Computed values

When tin on a tungsten site at a coherent twin boundary (CTB) on (112) in cubic W (space group Im-3m) is calculated with PBEsol on r²SCAN geometries (remark: not checked against measurements), the ΔE_seg (site adjacent to the fault plane, nearest position, negative = segregation favored) is -0.208 eV and the E_seg at the most stable site near the fault, negative for binding is -0.354 eV.

We ran RPBE on r²SCAN geometries on Ge_Ru at the (0001) I1 stacking fault in hexagonal Ru (space group P63/mmc) (remark: not checked against measurements; the reference site may not be converged) and found that its ΔE_seg (site adjacent to the fault plane, nearest position, negative = segregation favored) is -0.305 eV.

We ran RPBE on r²SCAN geometries on substitutional Pb on the Pt site at the (111) intrinsic stacking fault in cubic Pt (space group Fm-3m) (remark: not checked against measurements) and found that its ΔE_seg (site adjacent to the fault plane, nearest position, negative = segregation favored) is -0.238 eV.

We ran RPBE on rescaled r²SCAN geometries (VASP) on the Sc vacancy at the antiphase boundary on (111) in Al3Sc (space group Pm-3m) (with a shift of 1/2[1-10]) (remark: not checked against measurements) and found that its ΔE_seg (site adjacent to the fault plane, nearest position, negative = segregation favored) is 0.072 eV.

When Cr replacing Cu at the peak of the γ-surface path for a 1/6[11-2] displacement on (111) in cubic Cu (space group Fm-3m) is calculated with DFT-r2SCAN (remark: not checked against measurements), the ΔE_seg (site adjacent to the fault plane, nearest position, negative = segregation favored) is -0.037 eV and the Δγ per 1% of sites (dilute random solution estimate) is -2.0 mJ/m².

We ran HSE06 on r²SCAN geometries (VASP) on yttrium on a gallium site at an antiphase domain boundary lying on (110) in cubic GaSb (space group F-43m) (charge 0) (remark: not checked against measurements) and found that its ΔE_seg (site adjacent to the fault plane, nearest position, negative = segregation favored) is 0.612 eV and its E_seg at the most stable site near the fault, negative for binding is -0.054 eV.

When Hf on Rh's site at the coherent twin boundary on (111) in Rh (space group Fm-3m) is calculated with PBEsol on r²SCAN geometries (remark: not checked against measurements), the ΔE_seg (site adjacent to the fault plane, nearest position, negative = segregation favored) is -0.047 eV and the E_seg at the most stable site near the fault, negative for binding is -0.123 eV.

When Mn on Rh's site at the antiphase boundary on (110) in RhAl (space group Pm-3m) (with a shift of 1/2[1-11], after sliding sideways from the ideal structure) is calculated with RPBE on r²SCAN geometries (remark: not checked against measurements; this method finds another magnetic state), the ΔE_seg (site adjacent to the fault plane, nearest position, negative = segregation favored) is -0.342 eV.